LiC2HO2 (P-1), As substituting for O (site 2 of 2), 1 in 16 by DFT-r2SCAN => net spin moment of the cell 1 μB, largest spin moment on one atom 0.248 μB
HfSn2S3Se3, neutral Sn(S) defect (next to 3 Sn) in a sheet, 27 atoms per supercell by HISS (remark: doubtful) => ionization energy 6.05 eV
orthorhombic CdZn2S3 (Imm2, #44), (100) surface, 7.7-Å-thick slab by r2SCAN+D4 => ionization energy 6.28 eV
tetragonal VGa3 (I4/mmm, #139), (100) surface, 7.4-Å-thick slab by DFT (LDA) => density of states within about 0.2 eV of the Fermi level 0.767 states/eV per atom
monoclinic TiSn2TaS8 (P2/m, #10) by r2SCAN+D3(BJ) => volume 21.6 Å³ per atom
orthorhombic Sc3Ir2Cu (Cmmm, #65), (100) surface, 4.6-Å-thick slab by DFT (LDA) => density of states within about 0.2 eV of the Fermi level 0.793 states/eV per atom
Cr3Sn (Pm-3n) by DFT-PBEsol => volume 13.3 Å³ per atom
monoclinic LuVO4 (C2/c, #15), Y(V) defect, 1 in every 4 substituted by DFT-r2SCAN => net spin moment of the cell 2 μB, largest spin moment on one atom 0.608 μB
orthorhombic Ti3VO8 (Immm, #71) by GAM => magnetic moment 0.08 μB per atom
rhombohedral Ba8Pt3S (R-3m, #166) by DFT-PBEsol => elastic constant C33 19.05 GPa, elastic constant C44 3.45 GPa, Poisson's ratio (Hill average) 0.319
Ra2IrNiO6 (Fm-3m), neutral O vacancy, 30-atom cell by PBE0 (remark: doubtful) => calculated widest gap near the Fermi level 0.827 eV, calculated gap between filled and empty levels 0.827 eV
orthorhombic In2AlN2As (Imm2, #44), Sn(In) defect, 1 in every 10 substituted by DFT-HSE06 => density of states within about 0.4 eV of the Fermi level 0.094 states/eV per atom